[PBEsol] TaNiGa intermetallic [P-62m]: formation energy = -0.37 eV/atom
[r2SCAN+rVV10] ordered In0.5Al0.5Cl3 [C2]: volume = 24.2 A^3/atom
[HSE06] Sr2PdGa10 intermetallic [I4/mmm], (1 0 1)-oriented surface, 4.3 Å thick film: theoretical bandgap = 0.00 eV
[r2SCAN] LaRhSn2 intermetallic [Cmcm], (1 0 0)-oriented surface, 4.5 Å thick film: vacuum work function = 3.43 eV
[r2SCAN+rVV10] barium zirconium oxide (Ba2Zr3O8) [C2/m], (1 1 0)-oriented surface, 5.7 Å thick film: ionisation energy = 5.20 eV
[LDA] La3Ga3Al intermetallic [P-1], neutral Va_La center (next to 7 Ga and 4 La), vs. pure elements, 28 atoms/cell (remark: doubtful: it includes the strain energy of another functional's geometry): formation energy = 2.95 eV
[SevenNet-l3i5 (machine-learned potential)] B20 PtAl, vanadium at the Al position, 1/32 substitution: energy of substitution = 1.52 eV
[r2SCAN] B-Gd2O3, Lu_Gd center (site 1 of 3), 1/12 substitution (remark: doubtful: it includes the strain energy of another functional's geometry): energy of substitution = -0.07 eV